Calculated properties

[LDA] Mn2PCl in P3m1, #156, nonmagnetic calculation (remark: doubtful: it includes the strain energy of another functional's geometry): energy difference ΔE with respect to the ferromagnetically initialised state = -197.7 meV per Mn atom